Computed values

BaTc2O8 (C2/m); r²SCAN; CBM effective mass: 3.50 m_0
RbKAu4As2 (I-4); r2SCAN+rVV10; hole effective mass in the ab plane: 0.22 m_0; mh* along c: 1.1 m_0
Ni21Ga2B6 (Fm-3m); r²SCAN; elastic modulus c11: 355 GPa; elastic modulus c12: 184 GPa; elastic modulus c44: 95.7 GPa
C3H4F3NO (P21/c); r2SCAN+rVV10; occupation n_2p per N atom: 3.8; centroid of the occupied N 2p PDOS (E_VBM = 0): -4.87 eV; occupation n_2p per F atom: 5.3; centroid of the occupied F 2p PDOS (E_VBM = 0): -5.52 eV
SrIrGa3 (Cmcm); r²SCAN; hyperbolic bandwidth: 0.00 eV; average interband ε₂ between 800 and 2500 nm: 32
La2AgAu3 (Imm2); r²SCAN; silver electric field gradient (Vzz): 13.0 ×10²¹ V/m²; ηQ(Ag): 0.93
LaCrSeO6 (P-31c); r2SCAN+U; electron effective mass mn* (density of states): 4.5 m_0; effective DOS Nc (T = 300 K): 2.4e+20 per cm³; energy difference from the first conduction band to the next with the same spin: 0.06 eV; effective mass of a hole (m*h): 14 m_0; m*_DOS,h: 12 m_0; effective valence band density of states (300 K): 1.1e+21 per cm³
K2MgGeSe4 (I-42m); r2SCAN+rVV10; E_above_hull: 0.0 meV per atom; E_coh per atom: 3.46 eV atom⁻¹; ρ: 3.86 g/cm^3
Pd8GeBi2 (Immm); r²SCAN; ε″ (interband, 3 eV): 9.9; ε″ (interband, 5 eV): 7.3
Na2BaCeF8 (I-4m2); r²SCAN; mean Bader effective charge QB of Na: 0.92 e; mean Bader effective charge QB of Ba: 1.71 e; mean Bader effective charge QB of Ce: 2.65 e; mean Bader effective charge QB of F: -0.78 e
C10H15Cl (P-1); r2SCAN+rVV10; effective hole mass at 10 degrees from the direction perpendicular to the a–c plane: 1.6 m_0; m* of holes at 10° from the a-axis: 2.9 m_0; hole band mass in a direction inclined at 2° to [001]: 18 m_0
Sr4WN4Cl2 (P21/m); r2SCAN+SOC; magnitude of the valence-band spin splitting: 0.00 meV; spin-splitting parameter α of the valence band: 0.00 eV Å; conduction-band spin splitting Δc: 0.00 meV; k-linear conduction-band spin-splitting coefficient: 0.00 eV Å
Sc3P2S (Immm); r²SCAN; occupation n_3d per Sc atom: 1.8; scandium 3d band centre (filled states only, Fermi level at zero): -3.49 eV; occupation n_3p per P atom: 4.1; phosphorus 3p band centre (filled states only, Fermi level at zero): -3.37 eV; occupation n_3p per S atom: 4.8; sulfur 3p band centre (filled states only, Fermi level at zero): -5.09 eV
La6As2P3S (C2/m); r2SCAN+rVV10; reflectance at a wavelength of 450 nm: 30 %; reflectance at a wavelength of 550 nm: 30 %; reflectance at a wavelength of 633 nm: 31 %; reflectance at a wavelength of 650 nm: 32 %
SrLaAu (Cmcm); r²SCAN; Sr 4d contribution to N(EF) in states per eV per Sr atom: 0.58; La 5d contribution to N(EF) in states per eV per La atom: 1.50; La 4f contribution to N(EF) in states per eV per La atom: 0.10; Au 5d contribution to N(EF) in states per eV per Au atom: 0.082
Sr2RuPt3Ge4 (P-4m2); r²SCAN; CIELAB lightness L*: 81; CIELAB a*: -2; CIE b*: 11; C*: 12
SrBi2Se4 (R-3m); r2SCAN+rVV10; strontium electric field gradient (Vzz): -1.57 ×10²¹ V/m²; ηQ(Sr): 0.00; Sr quadrupolar coupling magnitude: 11.6 MHz; highest zero-field quadrupole resonance frequency of the Sr nuclei: 1.93 MHz; bismuth electric field gradient (Vzz): 3.61 ×10²¹ V/m²; ηQ(Bi): 0.00
BaPtP (P213); r²SCAN; ε″ (interband, 0.5 eV): 42; ε″ (interband, 0.75 eV): 35; ε″ (interband, 1 eV): 15; ε″ (interband, 1.25 eV): 12; ε″ (interband, 1.5 eV): 8.7; ε″ (interband, 2 eV): 11
SrLa2Te3 (Immm); r2SCAN+rVV10; average interband ε₂ between 800 and 2500 nm: 5.6
ScHfPt (Pnma); r²SCAN; ħω_p: 2.35 eV; root mean square (RMS) electron velocity on the Fermi surface: 2.85 ×10⁵ m/s; product of resistivity and mean free path: 29.4 ×10⁻¹⁶ Ω m²; min. plasma freq.: 2.07 eV; largest principal value of ωp: 2.66 eV; ρ × λ (best axis): 26.5 ×10⁻¹⁶ Ω m²
La2Rh2Cd (P4/mbm); r²SCAN; formation energy: -0.7 eV atom⁻¹
Pd4InBi (C2/m); r²SCAN; average interband ε₂ between 800 and 2500 nm: 38
HfZr2NbN4 (P2/m); r²SCAN; Fermi-level density of states g(EF) in the presence of SOC: 0.37 per eV per atom; cohesion energy calculated with SO coupling: 7.07 eV atom⁻¹
C5H10ClN3 (P21/c); r2SCAN+rVV10 shifted to the HSE06 gap; optical absorption edge at 1 μm⁻¹ (direct transitions only): 5.97 eV; calculated offset of the absorption onset above the band gap: 0.42 eV; optical absorption edge at 10 μm⁻¹ (direct transitions only): 6.02 eV; α_dir(589 nm): 0.00 per μm; η_max of an ideal 0.5 μm thick solar cell (direct transitions only): 0.0 %
Ca4LaY3Se8 (R-3m); r2SCAN+rVV10; first-neighbor distance r(Ca–Se): 2.87 Å; first-neighbor distance r(Y–Se): 2.91 Å; first-neighbor distance r(La–Se): 2.99 Å
C10H10Cl2Cr2N2O6 (P21/c); r2SCAN+rVV10; electron effective mass mn* (density of states): 4.7 m_0; effective DOS Nc (T = 300 K): 2.6e+20 per cm³; energy separation to the next conduction band: 0.00 eV; effective mass of a hole (m*h): 14 m_0; m*_DOS,h: 13 m_0; effective valence band density of states (300 K): 1.2e+21 per cm³
Sr2Pd6ZnB (R-3m); r²SCAN; CIELAB lightness L*: 79; CIELAB a*: -1; CIE b*: 4; C*: 4
C28H34CoN4O12 (P-1); r2SCAN+rVV10; CBM effective mass: 44.00 m_0
C14H13NO5 (P-1); r2SCAN+rVV10; CBM effective mass: 14.00 m_0
SrGa2Se2S2 (Cccm); r2SCAN+rVV10; formation energy: -1.3 eV atom⁻¹
Pt6AuZn5 (Immm); r²SCAN; optical absorption per unit volume of a small spherical particle in water between 400 and 700 nm: 19 μm²/μm³; optical absorption per unit volume of a small spherical particle in water between 700 and 1350 nm: 5.6 μm²/μm³
HfZrCoCu (F-43m); r²SCAN; Fermi-level density of states g(EF) in the presence of SOC: 0.62 per eV per atom; cohesion energy calculated with SO coupling: 5.25 eV atom⁻¹